DFT results

GGA-PBEsol run on Hf4AuCuAl6 (C2/m, monoclinic) finished: density of states within about 0.4 eV of the Fermi level = 0.648 states/eV per atom
GGA-PBEsol run on Al2NAs (Pm), on the lattice of Ga2NAs finished: density of states within about 0.4 eV of the Fermi level = 0.056 states/eV per atom
GGA-PBE run on V5P4Br4 (Cm), +2% biaxial strain in the (001) plane finished: density of states within about 0.4 eV of the Fermi level = 0.599 states/eV per atom, energy relative to the unstrained cell = 3.770 meV/atom, mean in-plane stress, positive in tension = 1.621 GPa
GFN1-xTB (tight binding) run on Mo3SnS4Se4 (Pmm2) (remark: doubtful: it relaxed to a cell whose proportions differ from the given one's by over 8%) finished: density of states within about 0.4 eV of the Fermi level = 0.288 states/eV per atom
rev-vdW-DF2 run on ordered Sn0.25Si0.75 (P3m1, trigonal), at 3 GPa finished: density of states within about 0.4 eV of the Fermi level = 0.161 states/eV per atom
RPBE run on Zn3O4 (Fd-3m, cubic), (111) biaxial strain, ε = +1.2% finished: density of states within about 0.4 eV of the Fermi level = 0.877 states/eV per atom, energy relative to the unstrained cell = 2.087 meV/atom, mean in-plane stress, positive in tension = 2.190 GPa
GGA-PBEsol run on InLiO (P4/mmm) finished: density of states within about 0.4 eV of the Fermi level = 0.156 states/eV per atom
optB88-vdW run on ordered Ta0.5Nb0.5W (C2/c, monoclinic) finished: density of states within about 0.4 eV of the Fermi level = 0.702 states/eV per atom, energy relative to the C2/m order with 44% unlike pairs = -0.833 meV/atom
SCAN run on HfZr2NbO8 (P-4m2, tetragonal) (remark: doubtful) finished: density of states within about 0.4 eV of the Fermi level = 0.250 states/eV per atom
PW91 run on Pd2PtCo3O6 (C2/m, monoclinic) finished: density of states within about 0.4 eV of the Fermi level = 0.251 states/eV per atom
SCAN run on W2VN3 (Pmn21, orthorhombic) finished: density of states within about 0.4 eV of the Fermi level = 0.503 states/eV per atom
r²SCAN run on Ta4AlC3 (P63/mmc), +2.4% biaxial strain in the (0001) plane finished: density of states within about 0.4 eV of the Fermi level = 0.296 states/eV per atom, mean in-plane stress, positive in tension = 11.29 GPa
SCAN run on NbSi5C3Ge3 (P3m1, trigonal) finished: density of states within about 0.4 eV of the Fermi level = 0.280 states/eV per atom
GGA-PBE run on Hf3SiSe8 (C2/m, monoclinic) finished: density of states within about 0.4 eV of the Fermi level = 0.229 states/eV per atom
r²SCAN run on CrZrHfN3 (P3m1), on the lattice of CrTiHfN3 finished: density of states within about 0.4 eV of the Fermi level = 0.227 states/eV per atom, largest spin moment on one atom = 2.265 μB
vdW-DF2 run on Zr2Mo5CrN8 (P2/m), at 3 GPa finished: density of states within about 0.4 eV of the Fermi level = 0.534 states/eV per atom